DFT results

Task: estimate the r2SCAN meta-GGA result for LaBeTiN3 [P21/m].
Answer: formation energy -1.5 eV/atom

Task: estimate the r2SCAN+rVV10 result for Zn3SbI3 [Pm].
Answer: formation energy -0.4 eV/atom

Task: estimate the r2SCAN meta-GGA result for Ru5PdAl6 [Immm].
Answer: formation energy -0.8 eV/atom

Task: estimate the r2SCAN+rVV10 result for Ba3Sr3As2P4 [P-62m].
Answer: formation energy -1.2 eV/atom

Task: estimate the r2SCAN meta-GGA result for LaPt5Ga2 [Immm].
Answer: formation energy -0.9 eV/atom

Q: What does r2SCAN+U give for ErCu3O2(SeO3)2Cl [Pmmn]?
A: The formation energy is -1.5 eV/atom.

Task: estimate the r2SCAN meta-GGA result for CrVSe3 [R-3].
Answer: formation energy -0.9 eV/atom

Q: What does r2SCAN meta-GGA give for Nb2Be17 [R-3m]?
A: The formation energy is -0.2 eV/atom.